* Ba2TbTaO6 (Fm-3m, no. 225): hybrid DFT (HSE06) (remark: 4f levels left out) calculated energy band gap 4.96 eV
* Sr2AuP (R3m, no. 160): hybrid DFT (HSE06) calculated energy band gap 0.84 eV
* NaYMnWO6 (P21): r2SCAN+U calculated energy band gap 2.62 eV
* Am4ZrO10 (R-3m, no. 166): hybrid DFT (HSE06) calculated energy band gap 0.83 eV
* K3CuMg2Cl9 (C2/m, no. 12): hybrid DFT (HSE06) calculated energy band gap 2.35 eV
* K2LiUSe4 (P2/m, no. 10): hybrid DFT (HSE06) calculated energy band gap 1.83 eV
* Rb2Cr2O7 (C2/c, no. 15): hybrid DFT (HSE06) calculated energy band gap 4.32 eV
* Ra2MgF6 (I4/mmm): hybrid DFT (HSE06) calculated energy band gap 8.52 eV
* Nb2PtSe6 (C2/m, no. 12): r2SCAN+rVV10 calculated energy band gap 0.00 eV
* Na4CaGe2Se6 (C2): hybrid DFT (HSE06) calculated energy band gap 2.82 eV
* Ba2PtAg3 (Fmmm, no. 69): DFT (r2SCAN) calculated energy band gap 0.00 eV
* BaV4O8 (C2/m, no. 12): hybrid DFT (HSE06) calculated energy band gap 1.69 eV